{"formula": "L11 NiCu", "case": "-0.8% uniaxial strain along [1-100]", "xc": "LDA", "average v_F [10⁵ m/s]": 3.708, "E(ε) − E(0) [meV/atom]": 0.745}